First-principles data

| Crystal | Symmetry | System | Functional | Remark | Result |
|---|---|---|---|---|---|
| WSr₂O₅ | No. 15 | -2.4% biaxial strain in the (001) plane | HSE06 | - | maximum first-shell W–neighbour separation r_max 1.979 Å; εzz (z normal to the (001) plane) 1.311 % |
| Hg₂Pb₅S₆Se | No. 44 | - | PET-OMat-S (machine-learned potential) | without LO-TO splitting | highest-frequency Γ mode without LO–TO splitting 234 1/cm |
| Ir₂TiSc | No. 65 | - | PBEsol | - | bulk modulus 212 GPa |
| Au₂RhSc | No. 139 | - | WC | - | density of states N(E) averaged over approximately EF ± 0.2 eV 0.388 states/eV per atom; Fermi-surface average of vF 3.668 10⁵ m/s |